protolytic equilibrium [Zn(C2H6O7P2)(H2O)4] ⇌ [Zn(C2H5O7P2)(H2O)4]⁻ + H⁺ in aqueous medium, ligand, in any protonation state: 1-hydroxyethane-1,1-diphosphonate by ωB97M-V/SMD//B3LYP-D4 with no outer waters and a literature proton hydration energy (remark: this method missed its lab check; the method's mean absolute error on like measurements is 4.1 log units) -> pK_a at 25 °C 2.7, standard Gibbs free energy of reaction at 25 °C 15.4 kJ mol⁻¹
reaction Ir(chd)* → Ir* + chd* on Ir(211), chd: 1,3-cyclohexadiene by r2SCAN+rVV10//rev-vdW-DF2 (remark: this method puts whole depositions too far uphill) -> Δ_rE for separately adsorbed species -0.14 eV
diamond cubic Si (Fd-3m), Bi on Si's site next to interstitial N, charge 0, Cs symmetry, local vibrational mode: the highest of 3 by r²SCAN -> harmonic wavenumber shift Δν for ¹⁵N-for-¹⁴N substitution at the defect's nitrogen atom -27.7 cm⁻¹
the reaction Ru(C6H6)(chd)* + O* → Ru(cyclo[CH2CHCHCHCHCH])(C6H6)* + OH* on Ru(10-15), chd: 1,3-cyclohexadiene by rev-vdW-DF2 (remark: this method puts whole depositions too far uphill) -> Δ_rE for separately adsorbed species -1.68 eV
elementary step CH3CH(CH3)NC(CH3)NC(CH2)CH2* + * → CH3CH(CH2)NC(CH3)NC(CH2)CH2* + H* on Cu(111) by optB88-vdW//rev-vdW-DF2 (remark: not checked against measurements) -> Δ_rE for separately adsorbed species 0.79 eV
CH3NCH on Ni-terminated delta-Ni2Si(100) (axes b < a < c) by rev-vdW-DF2 (remark: this method missed its lab check) -> formation energy relative to CH4(g), NH3(g) and H2(g) 1.86 eV
La3Pd5Si (Imma, orthorhombic), after r2SCAN structural relaxation, unit cell with a < c < b by LAK -> ballistic conductance per unit area across the (001) plane 0.205 ×10¹⁵ S/m², ballistic conductance per unit area across the (100) plane 0.262 ×10¹⁵ S/m², ballistic conductance per unit area across the (010) plane 0.221 ×10¹⁵ S/m², ballistic conductance per unit area across the (110) plane 0.255 ×10¹⁵ S/m², ballistic conductance per unit area across the (101) plane 0.240 ×10¹⁵ S/m², ballistic conductance per unit area across the (011) plane 0.215 ×10¹⁵ S/m²
asymmetrical tilt boundary (0 1 -1)/(1 5 -6) in face-centered cubic rhodium, tilt axis [111], misorientation 8.9° by RPBE (remark: not checked against measurements; a lower structure may exist) -> grain boundary energy per unit area 1.03 J/m²